{"formula": "hydroxylated alpha-phase Al2O3 (0001) with 15.3 × 10¹⁴ bridging OH groups per cm²", "case": "C atom (in a molecule with no bond to the surface; bonded to 2 C and S) of intact adsorbed PhSH, θ = 0.73 nm⁻²", "xc": "HSE06 ΔSCF on r2SCAN+rVV10 geometries", "remark": "not checked against measurements", "core-level C 1s binding-energy shift (relative to C bonded to 2 C and S in gaseous PhSH) [eV]": -1.10}
{"formula": "(101) surface of α-cristobalite SiO2 with a single-silanol density of 4.9 nm⁻²", "case": "C atom (in C7H17HfN2O2; bonded to 2 H, N and C; one of 2 alike) of the adsorbed product of the step O-Hf(NEtMe)3* + HCOOH → O-Hf(NEtMe)2(O2CH)* + HNEtMe (earlier: Hf(NEtMe)4 binds at O-H and loses NEtMe as HNEtMe), θ = 0.61 nm⁻²", "xc": "HSE06 ΔSCF on r2SCAN+rVV10 geometries", "remark": "not checked against measurements; the product may have lower forms", "core-level C 1s binding-energy shift (relative to C bonded to 2 H, N and C in gaseous Hf(NEtMe)4) [eV]": 0.02}
{"formula": "β-Si3N4(0001):F,NH (6.0 and 6.0 nm⁻²)", "case": "C atom (bonded to 3 H and Al; one of 3 alike) of intact adsorbed AlMe3, θ = 0.67 nm⁻²", "xc": "HSE06 ΔSCF on r2SCAN+rVV10 geometries", "remark": "not checked against measurements; at best metastable, as a reacted form is lower", "core-level C 1s binding-energy shift (relative to C bonded to 3 H and Al in gaseous AlMe3) [eV]": -1.31}
{"formula": "OH-terminated m-HfO2(-111) (terminal OH: 2.3 nm⁻², bridging OH: 2.3 nm⁻²)", "case": "C atom (in C2H6HfN; bonded to 3 H and N; one of 2 alike) of the adsorbed product of the step O-H* + (O)2Hf(NMe2)2* → (O)3Hf(NMe2)* + HNMe2 (earlier: Hf(NMe2)4 binds at O-H and loses NMe2 as HNMe2, then the grafted group loses NMe2 as HNMe2 to another O-H), θ = 0.76 nm⁻²", "xc": "PBEsol ΔSCF on r2SCAN+rVV10 geometries", "remark": "not checked against measurements; the product may have lower forms", "core-level C 1s binding-energy shift (relative to C bonded to 3 H and N in gaseous Hf(NMe2)4, a mean over 8 such atoms) [eV]": -0.48}